{"formula": "LaRhC2", "sg": "Amm2", "xc": "r²SCAN", "enthalpy of formation [eV atom⁻¹]": -0.43}
{"formula": "Fe₂(OH)₂F₄·3H₂O", "sg": "C2", "xc": "r2SCAN+U+rVV10", "enthalpy of formation [eV atom⁻¹]": -1.56}
{"formula": "cubic disodium tungstate", "xc": "r²SCAN", "enthalpy of formation [eV atom⁻¹]": -2.34, "measured": "formation enthalpy -1547 kJ/mol"}
{"formula": "K₃Se₂Cl", "sg": "P6̄2m", "xc": "HSEsol", "enthalpy of formation [eV atom⁻¹]": -1.33}